Calculated properties

Crystal	Space group	Case	Method	Remark	Result
tetragonal Au2SmSi2	I4/mmm, tetragonal	-	PET-OMat-S (machine-learned potential)	-	volume 19.0 Å³/atom
cubic CdMgSc4S8	F-43m, cubic	-	DFT (PBEsol)	-	birefringence (extraordinary less ordinary index) 0.000
orthorhombic AgIr3La2Sb4	C222, orthorhombic	As-for-Sb substitution (site 3 of 3), 1 in 12	HISS	-	density of states within about 0.4 eV of the Fermi level 0.327 states/eV per atom
cubic Cu5U	F-43m, cubic	neutral U monovacancy, 24-atom cell, U-rich	DFT (r2SCAN)	doubtful	defect formation energy -0.92 eV
hexagonal ordered Ba0.5Ca0.5S	P63/mmc, hexagonal	(11-20) surface, 4.2 Å film	DFT (PBEsol)	-	surface energy 0.58 J/m2
tetragonal InAu5Ca4	P4/mmm, tetragonal	(110) surface, 5.0 Å film	r2SCAN+SOC	-	work function 2.98 eV
monoclinic Ga2Cu2MgSr	C2/m, monoclinic	In-for-Mg substitution, 1 in 4	DFT (r2SCAN)	-	density of states within about 0.4 eV of the Fermi level 0.358 states/eV per atom
orthorhombic In2Ni	Fddd, orthorhombic	-	AM05	-	density of states within about 0.4 eV of the Fermi level 0.456 states/eV per atom
Cs2OsCl4Br2	I4/mmm	neutral Os vacancy, 36-atom cell	mBEEF	-	density of states within about 0.4 eV of the Fermi level 0.683 states/eV per atom; spin polarisation near the Fermi level 6.51 %; net spin moment of the cell 8.008 μB; largest spin moment on one atom 2.035 μB
IrSF	-	Ni-for-Ir substitution in a sheet, 1 in 12	hybrid DFT (HSE06)	doubtful: it includes the strain energy of another functional's geometry	substitution energy -0.49 eV
Sc2Sb2Se3Te3	-	sheet	DFT (r2SCAN)	-	lattice constant a 4.095 Å; lattice constant b 7.091 Å; height between the outermost atoms 6.978 Å
monoclinic PbCaSrBaSe4	P2/m, monoclinic	-	hybrid DFT (HSE06)	doubtful	hole mass (harmonic mean over directions) 0.502 m_e